Calculated properties

Crystal; System; Functional; Remark; Result
ferroelectric Pca2_1 Hf0.5Zr0.5O2(001) film sandwiched between O-terminated IrO2(100) electrodes under short-circuit conditions; 8 cation planes thick, ordered alloy, rutile IrO2 strained to fit the film, abrupt single-domain model, polarization counted from cubic fluorite, with 1/2 O added and 1/2 H added for each outermost cation at its top interface, polarized away from the top interface; r²SCAN+rVV10; not checked against measurements; normal component of the electric field within the film (negative if directed against the polarisation) -12.2 MV/cm
shorted FeCAP made of (001)-oriented Pca21 Hf0.5Zr0.5O2 and Ta(110) electrodes; 8 cation planes thick, ordered alloy, bcc Ta strained to fit the film, abrupt single-domain model, polarization counted from cubic fluorite; PBEsol on r²SCAN+rVV10 geometries; not checked against measurements; normal component of the electric field within the film (negative if directed against the polarisation) 3.0 MV/cm
a shorted capacitor of polar (Pca21) HfO2 (001) between V(110) electrodes; 8 cation planes thick, bcc V strained to fit the film, abrupt single-domain model, polarization counted from cubic fluorite; RPBE on r²SCAN+rVV10 geometries; not checked against measurements; normal component of the electric field within the film (negative if directed against the polarisation) -1.4 MV/cm
shorted FeCAP made of (111)-oriented Pca21 Hf0.5Zr0.5O2 and Ru(0001) electrodes; 6 cation planes thick, ordered alloy, hcp Ru strained to fit the film, abrupt single-domain model, polarization counted from cubic fluorite, with W in place of the metal of the electrode's first plane at its top interface, polarized away from the top interface; PBEsol on r²SCAN+rVV10 geometries; not checked against measurements; normal component of the electric field within the film (negative if directed against the polarisation) 3.0 MV/cm
shorted FeCAP made of (001)-oriented Pca21 Hf0.5Zr0.5O2 and W(110) electrodes; 8 cation planes thick, ordered alloy, bcc W strained to fit the film, abrupt single-domain model, polarization counted from cubic fluorite, with Ti in place of all the outermost cations at its top interface, polarized away from the top interface; TASK on r²SCAN+rVV10 geometries; not checked against measurements; normal component of the electric field within the film (negative if directed against the polarisation) 1.4 MV/cm
a shorted capacitor of wurtzite Al0.67Sc0.33N (0001) between Mo(110) electrodes; 8 cation planes thick, ordered alloy with zigzag chains of the rarer cation, bcc Mo strained to fit the film, abrupt single-domain model, with Sc in place of all the outermost cations at its top interface, polarized toward the top interface; r²SCAN+rVV10; not checked against measurements; normal component of the electric field within the film (negative if directed against the polarisation) 7.2 MV/cm
a shorted capacitor of polar (Pca21) Hf0.5Zr0.5O2 (111) between Rh(111) electrodes; 6 cation planes thick, ordered alloy, fcc Rh strained to fit the film, abrupt single-domain model, polarization counted from cubic fluorite, with 1/2 O removed for each outermost cation at its top interface, polarized away from the top interface; RPBE on r²SCAN+rVV10 geometries; not checked against measurements; normal component of the electric field within the film (negative if directed against the polarisation) 2.2 MV/cm
monoclinic P21/c Hf0.5Zr0.5O2 (001) film sandwiched between short-circuited Ir(110) electrodes; 8 cation planes thick, ordered alloy, clamped to the polar phase's lattice, twofold axis a along the polar phase's long axis, fcc Ir strained to fit the film, abrupt single-domain model; LDA on r²SCAN+rVV10 geometries; not checked against measurements; through-thickness electric field in the film (absolute value) 0.0 MV/cm
ferroelectric Pca2_1 HfO2(001) film sandwiched between Ti-terminated TiN(111) electrodes under short-circuit conditions; 8 cation planes thick, rock-salt TiN strained to fit the film, abrupt single-domain model, polarization counted from cubic fluorite, with 1/2 O removed for each outermost cation at its top interface, polarized away from the top interface; PBEsol on r²SCAN+rVV10 geometries; not checked against measurements; normal component of the electric field within the film (negative if directed against the polarisation) 0.4 MV/cm
Ru(0001)/w-AlN(0001)/Ru(0001) junction in short circuit; 8 cation planes thick, hcp Ru strained to fit the film, abrupt single-domain model, with 1/3 H added for each outermost cation at its top interface, polarized toward the top interface; LDA on r²SCAN+rVV10 geometries; not checked against measurements; normal component of the electric field within the film (negative if directed against the polarisation) 0.7 MV/cm
short-circuited Pt/PbTiO3/Pt heterostructure (tetragonal P4mm film, all layers (001)-oriented); 17 cation planes thick, ending in PbO, fcc Pt strained to fit the film, abrupt single-domain model, with Ba in place of all the outermost cations at its top interface, polarized away from the top interface; LDA on r²SCAN+rVV10 geometries; not checked against measurements; normal component of the electric field within the film (negative if directed against the polarisation) -1.6 MV/cm
Pt(111)/w-Al0.67Sc0.33N(0001)/Pt(111) capacitor in short circuit; 8 cation planes thick, ordered alloy with zigzag chains of the rarer cation, fcc Pt strained to fit the film, abrupt single-domain model, with Hf in place of all the outermost cations at its top interface, polarized away from the top interface; r²SCAN+rVV10; not checked against measurements; normal component of the electric field within the film (negative if directed against the polarisation) -3.3 MV/cm
shorted FeCAP made of (001)-oriented Pca21 ZrO2 and Mo(110) electrodes; 8 cation planes thick, bcc Mo strained to fit the film, abrupt single-domain model, polarization counted from cubic fluorite, with 1/2 F added for each outermost cation at its top interface, polarized away from the top interface; LDA on r²SCAN+rVV10 geometries; not checked against measurements; normal component of the electric field within the film (negative if directed against the polarisation) -0.2 MV/cm
a shorted capacitor of polar (Pca21) ZrO2 (111) between Ru(0001) electrodes; 6 cation planes thick, hcp Ru strained to fit the film, abrupt single-domain model, polarization counted from cubic fluorite, with 1/2 H added for each outermost cation at its top interface, polarized away from the top interface; PBEsol on r²SCAN+rVV10 geometries; not checked against measurements; normal component of the electric field within the film (negative if directed against the polarisation) 0.9 MV/cm
short-circuited Au/PbTiO3/Au heterostructure (tetragonal P4mm film, all layers (001)-oriented); 17 cation planes thick, ending in TiO2, fcc Au strained to fit the film, abrupt single-domain model; RPBE on r²SCAN+rVV10 geometries; "not checked against measurements; the electrode is strained by up to 5.7%; sensitive to the k-mesh; a band edge is near the Fermi level in r2SCAN+rVV10, so carriers may spill into the film"; normal component of the electric field within the film (negative if directed against the polarisation) -2.6 MV/cm
ferroelectric orthorhombic (Pca2_1) Hf0.5Zr0.5O2(001) sandwiched between RuAl(110) electrodes under short-circuit conditions; 8 cation planes thick, ordered alloy, CsCl-type RuAl strained to fit the film, abrupt single-domain model, polarization counted from cubic fluorite, with 1/2 O added for each outermost cation at its top interface, polarized away from the top interface; r²SCAN+rVV10; not checked against measurements; normal component of the electric field within the film (negative if directed against the polarisation) 0.2 MV/cm